| Compound | Symmetry | Method | Result |
|---|---|---|---|
| Ti2O3(TeO3) | P31m | an independent-particle absorption spectrum (r2SCAN, shifted to HSE06's gap) | birefringence at 589 nm 0.274; refractive index at 589 nm 2.33; calculated height of the onset of absorption above the band gap 0.34 eV |
| GaGeTe | R-3m | HSE06 | calculated least direct gap 0.90 eV |
| BaZrSe2 | #123 | r2SCAN | least plasma energy over polarisations 1.00 eV; share of sunlight that a flat surface absorbs 68 %; plasmonic quality −ε1/ε2 at 633 nm 0.00; reflectance at 633 nm 30 %; transmittance of daylight through a film 10 nm thick 72 %; contrast of the reflectance between polarisations at 633 nm 15 points |
| HfZrN2Se | #187 | r2SCAN | density 8.27 g/cm³; energy above competing phases 1 meV/atom; cohesive energy 6.72 eV/atom |
| Cs2TiAs2O6 | #166 | HSE06 | energy of formation -1.91 eV/atom |
| InNbS2 | #187 | r2SCAN | phonon-limited resistivity at 300 K 70.9 μΩ cm |
| MnZnGaGe2 | #67 | r2SCAN | largest atomic moment 2.22 μB; magnetisation 0.00 T; size of the spin polarisation at Fermi level 0.0 %; lead of parallel spins over the best other order -40.4 meV per magnetic atom |
| Tb2Pd4AsP3 | #99 | r2SCAN | volume 17.0 Å³/atom |